Calculations on an O atom (bonded to 3 In and 1 Zn; 2.87 Å from the defect) at an O vacancy with one H 2.4 Å away (charge -1; as H on metal; the missing O was bonded to 2 In, 1 Ga and 1 Zn; the metals nearest to the vacant site are In at 1.5 Å, In at 1.8 Å, Zn at 2.6 Å, Ga at 2.9 Å and Zn at 3.7 Å) in amorphous In-Ga-Zn oxide (In:Ga:Zn = 5:1:3) with r2SCAN (remark: such values missed their lab check; a learned potential made the glass; it may ionize in a larger cell; metals trap two of the electrons, and in HSE06 such forms are almost never as stable as charge +1) yield a NQCC C_Q for ¹⁷O of -2.30 MHz and an asymmetry parameter η of the electric field gradient tensor of 0.60. Calculations on a Cl atom (in CH3Cl2Si; bonded to Si; one of 2 alike) of reacted SiMeCl3 (split into CH3Cl2Si (on O) and Cl (on Hf)) on amorphous HfO₂ bearing 6.7 OH groups per square nanometer (adsorbate coverage of 0.84 per nm²) with PBEsol ΔSCF on r2SCAN+rVV10 geometries (remark: not checked against measurements; one small patch, and a learned potential made the glass; other products may be lower) yield a core-level Cl 2p3/2 binding-energy shift (relative to Cl bonded to Si in gaseous SiMeCl3) of -1.46 eV. With r2SCAN on r2SCAN+rVV10 geometries, we obtain for intact adsorbed aniline on bare β-Ga2O3(010) (coverage 0.73 per nm²) (remark: the surface is metastable, as it has a lower form) an adsorbate-induced VL shift vs. the surface before adsorption of -1.21 eV. Calculations on the band of the C-H stretch of CH bonded to two C and Rh (the lower in wavenumber of 2 such; one mode per cell) at the reacting site after the step RuCp2 → Ru(C5H5)* + C5H5* on pristine Rh(111) (supercell cross-section 1.0 nm²) with PBEsol (remark: the product may have lower forms) yield an average length of the stretching bonds of 1.099 angstrom. Calculations on an O atom (bonded to 1 Ga and 3 Zn; 3.96 Å from the defect) at an O vacancy with one H 3.5 Å away (charge -1; as H on metal; the missing O was bonded to 3 In and 1 Ga; the metals nearest to the vacant site are In at 1.6 Å, In at 1.8 Å, In at 2.2 Å, Zn at 3.5 Å and Ga at 3.6 Å) in a-InGaZnO₄ with LAK on r2SCAN geometries (remark: such values missed their lab check; a learned potential made the glass; metals trap two of the electrons, and in HSE06 such forms are almost never as stable as charge +1) yield a NQCC C_Q for ¹⁷O of 1.12 MHz. With rev-vdW-DF2, we obtain for an atomic F adsorbate on the Al termination of Al₃Ti(110) after preadsorption of C to an areal density of 10.7 atoms/nm² (cell cross-section 1.4 nm^2) (remark: this method missed its lab check on clean surfaces; the surface itself rearranges; the layer rearranges into a lower form than its reference; the layer has a lower arrangement that the search missed; may include a further rebuilding of the surface) an E_ads (negative if bound) of -6.40 eV. With r2SCAN, we obtain for an O atom (bonded to 1 In and 2 Ga; 3.22 Å from the defect) at interstitial H (charge -1; as a hydroxyl; nearest metals Ga at 2.5 Å, Ga at 2.6 Å, In at 2.7 Å, In at 3.2 Å and Ga at 3.2 Å) in a-In-Ga-O (cation ratio In:Ga = 1:2) (remark: such values missed their lab check; a learned potential made the glass; metals trap two of the electrons, and in HSE06 such forms are almost never as stable as charge +1) a NQCC C_Q for ¹⁷O of 4.87 MHz and an asymmetry parameter η of the electric field gradient tensor of 0.89. With a mean-field microkinetic model on rev-vdW-DF2 (worse than guessing on published processes), we obtain for thermal ALD of TiSi on Si-terminated TiSi(210) (axes b < c < a) from TiI4, then SiHCl3, then H2 (doses: 10 Pa for 2 s then 100 Pa for 10 s then 100 Pa for 10 s, with 5 s purges) (remark: this model missed its lab check; some by-products' volatility is assumed; etching; that may be false, as this functional puts deposition too far uphill) a net Si growth per cycle at 300 °C of -0.18 atoms/nm², a net Ti growth per cycle at 300 °C of -0.18 atoms/nm², a net Si growth per cycle at 400 °C of -2.5 atoms/nm² and a net Ti growth per cycle at 400 °C of -2.5 atoms/nm². With PBEsol, we obtain for Si on the Al site at the coincidence interface between IrAl(110) and Ta-terminated TaN(0001) in the WC structure (1 solute per 1.14 nm², 9:16 surface unit cell match, twist angle 5.9°, TaN strain -0.4% and -4.2%) (remark: not checked against measurements; an idealized interface, with no sites tried inside the TaN) an energy of the solute at its most stable segregation site minus that on a substitutional site in bulk IrAl of -0.96 eV. Calculations on the SiH₃Cl* → SiH₃* + Cl* step on CsCl-type RuSi(110) with Ru/Si termination and a tmm precoverage of 2.1 nm⁻² (0.97 nm² cell, tmm: trimethylenemethane) with rev-vdW-DF2 (remark: this method missed its lab check on clean surfaces' barriers; it may split as it lands; the barrier may be too high, as the path starts above the reactants' lowest state; the path may rise further; only an estimate, as no saddle converged) yield a transition-state energy relative to the adsorbed reactant of 0.64 eV. With transition-state theory on HSE06-D3(BJ)//r2SCAN+rVV10 with a CCSD(T) cluster correction, we obtain for the etch step (*O)SiF3 + H2O(g) → *OH + SiF3(OH)(g) (H2O breaking the last Si-O back bond; once the site has reacted with 2 HF) on α-quartz SiO2(10-10) with 7.6 vicinal silanols per nm² (1.31 nm² cell) (remark: r2SCAN+rVV10 missed its lab check on barriers) a log10 of the reaction rate per free site in s⁻¹ from the gas phase at 1 Torr and 25 °C of -12.0, a log10 of the reaction rate per free site in s⁻¹ from the gas phase at 1 Torr and 250 °C of -6.4, a log10 of the reaction rate per free site in s⁻¹ from the gas phase at 1 Torr and 600 °C of -3.3, a common logarithm of the rate coefficient in s⁻¹ for crossing the barrier from the adsorbed state at 25 °C of -11.4, a common logarithm of the rate coefficient in s⁻¹ for crossing the barrier from the adsorbed state at 250 °C of -1.5 and a common logarithm of the rate coefficient in s⁻¹ for crossing the barrier from the adsorbed state at 600 °C of 3.8. Calculations on the gas-phase protolysis SiF4 + (CH3)2NNH2 → SiF3NHN(CH3)2 + HF with transition-state theory with Eckart tunneling on PW6B95-D3(BJ)//ωB97X-D3(BJ) (remark: the same calculation in ωB97M-V missed its lab check on rates) yield a log10 of the high-pressure-limit rate constant (cm³ molecule⁻¹ s⁻¹) at 100 °C of -29.2, a log10 of the high-pressure-limit rate constant (cm³ molecule⁻¹ s⁻¹) at 200 °C of -26.1, a log10 of the high-pressure-limit rate constant (cm³ molecule⁻¹ s⁻¹) at 300 °C of -24.1 and a log10 of the high-pressure-limit rate constant (cm³ molecule⁻¹ s⁻¹) at 400 °C of -22.6. With HSE06 on r2SCAN+rVV10 geometries, we obtain for (Zn, Zr)-codoped w-AlN with Zn on 16.7% and Zr on 16.7% of cation sites ((0001) film, -2% biaxial strain, one Al₃₂Zn₈Zr₈N₄₈ SQS, lowest-barrier unconstrained switching path found, 48 f.u.) (remark: not checked against measurements) a polarization reversal barrier of 65.7 meV per formula unit. Calculations on diffusion of the O vacancy along the (100) twin boundary in monoclinic ZrO2 (charge 0) with r2SCAN (remark: this method missed its lab check; not relaxed in its magnetic state) yield an Em along [001] of 1.40 eV. Calculations on GaSb (F-43m) with Sn on 6.25% of the Ga sites (1.1×10²¹ cm⁻³) (periodic array of neutral dopants, at the undoped r2SCAN+rVV10 lattice, no spin-orbit coupling) with LAK on r2SCAN geometries (remark: the same calculation in HSE06 missed its lab check; the sampled k-points may miss some valleys) yield an optical band gap widening (undoped host, same electron concentration, jellium background) of 0.605 eV, an optical effective mass for the same electron doping modelled by a uniform neutralising background instead of dopants of 0.211 mₑ and a Drude plasma frequency of the pristine host with the same electron concentration and a uniform compensating background of 2.68 eV. With ωB97M-V//ωB97X-D3(BJ), we obtain for the SbCl(NiPr₂) + Cl⁺ dissociation channel of isolated SbCl₂(NiPr₂)⁺ (remark: not checked against measurements; the ion is at best metastable) a dissociation energy at 0 K of 8.73 eV. With r2SCAN on HSE06 geometries, we obtain for a Si_La center in A-type lanthanum(III) oxide (charge 0, spin 1/2, about Cs symmetry, nucleus: La with 7 O at 2.33 to 2.76 Å, 3.86 Å from the atom with the most spin, mean of 2 alike) (remark: hardly checked against measurements for such a metal; this charge is never the stable one; probably depends on the cell's size; the orbital term is left out, and may be large; the isotropic part lacks core polarization) a ¹³⁹La Fermi contact hyperfine coupling of 21.8 MHz and a lanthanum-139 axial hyperfine parameter b (with A∥ = a + 2b) of -0.40 MHz. Calculations on a substrate-free layer, 0.42 nm thick, parallel to the (111) plane of osmium monosilicide (Pm-3m, No. 221) (5 atomic layers, symmetric Si termination) with RPBE on rescaled r2SCAN geometries (remark: not checked against measurements) yield an energy ΔE above the bulk crystal at T = 0 K with diamond-phase Si as the reservoir for atoms in excess of stoichiometry of 0.488 eV atom⁻¹ and an excess energy per unit nominal surface area at 0 K with diamond-structure silicon as the reference for surplus atoms of 1.28 J/m2. Calculations on the gas-phase dissociative electron attachment e⁻ + SbMe2(tBu) → SbMe(tBu)⁻ + CH3 with r2SCAN-D4//ωB97X-D3(BJ) (remark: not checked against measurements) yield a 0 K thermochemical limit for the reaction of 1.36 eV. Calculations on a 5-atom Al cluster on bare C54-TiSi2(001) (lowest form found, unreacted with the surface) with r2SCAN+rVV10 (remark: this method missed its lab check; rests on an intact structure that is metastable against reacting with the surface; the thin slab distorts; the surface is metastable, as it has a lower form) yield an energy per atom to break the cluster up completely into isolated adatoms on the surface of 0.42 eV and a ΔE for detaching one adatom to infinite separation on the surface of 0.45 eV. Calculations on a rutile TiO₂/GeO₂ (101) superlattice (bilayer period of 1 + 3 cation planes, zero-stress P21/c phase, directions indexed as in ideal rutile) with PBEsol on r2SCAN+rVV10 geometries (remark: not checked against measurements) yield an avg. Ti Born effective charge (BEC, aa component) of 6.03 e, a bb component of the Born effective charge tensor averaged over Ti sites of 6.26 e, an avg. Ti Born effective charge (BEC, cc component) of 5.73 e, an avg. Ge Born effective charge (BEC, aa component) of 4.22 e, a bb component of the Born effective charge tensor averaged over Ge sites of 4.17 e and an avg. Ge Born effective charge (BEC, cc component) of 4.89 e. With r2SCAN+rVV10, we obtain for the reaction F(g) → F(surface) on initially clean GaN(10-10) after adsorption of 8.1 F atoms per nm² (0.99 nm^2 surface supercell) (remark: not checked against measurements; a rebuilt layer, which a real surface needn't reach) a cumulative average reaction energy up to this coverage, starting from zero of -4.45 eV. With optB88-vdW//rev-vdW-DF2, we obtain for the reaction Ir(hfac)(CO)2(g) + 4 CH3CH(CH3)OH(g) → Ir(s) + 4 CH3C(CH3)O(g) + 3/2 C2H2(g) + 4 CO(g) + 6 HF(g) (hfac: hexafluoroacetylacetonate) (remark: this method missed its lab check, putting depositions too far uphill) an electronic energy of reaction of 6.33 eV, a ΔrG at 200 °C, pi = 1 bar for every gas of -2.63 eV, a ΔrG at 300 °C, pi = 1 bar for every gas of -4.30 eV and a ΔrG at 400 °C, pi = 1 bar for every gas of -5.98 eV. Calculations on the Mn-C pair (Mn on Cu's site and interstitial C) in CuAl2 (I4/mcm) (θ phase structure, 96-site supercell) with r2SCAN (remark: not checked against measurements; the functionals find different magnetic states) yield a maximum binding energy among the configurations examined (attraction positive) of 0.430 eV.